amorphous SiO2 with 4.1 OH per nm², band of the O-H stretch of hydrogen-bonded OH bonded to Si (the highest in wavenumber of 3 such; one mode per cell) at the reacting site before the step O-H* + (O)2Hf(NEtMe)2* → (O)3Hf(NEtMe)* + HNEtMe (earlier: Hf(NEtMe)4 binds at O-H and loses NEtMe as HNEtMe, then the grafted group loses NEtMe as HNEtMe to another O-H), 1.5 nm² cell | rev-vdW-DF2 (remark: one small patch, and a learned potential made the glass) | average length of the bonds undergoing the stretching vibration: 0.982 Å
amorphous Si3N4 with surface NH2 (4.3 nm⁻²) and NH (4.3 nm⁻²), band of the symmetric N-H stretch of weakly hydrogen-bonded NH2 bonded to Hf and Si (mixed with the symmetric N-H stretch of weakly hydrogen-bonded NH2 bonded to Si; one mode per cell) at the reacting site after the step N-H* + HfCl4 → N-HfCl3* + HCl, 1.2 nm² surface cell | r2SCAN+rVV10 (remark: one small patch, and a learned potential made the glass; the product may have lower forms) | average length of the bonds undergoing the stretching vibration: 1.016 Å | Cartesian spring constant between the bonded atoms along the internuclear axis: 40.2 eV/Å² | contribution of the assigned motion to the band: 76 % | hydrogen-bonding distance r(H···N): 2.32 Å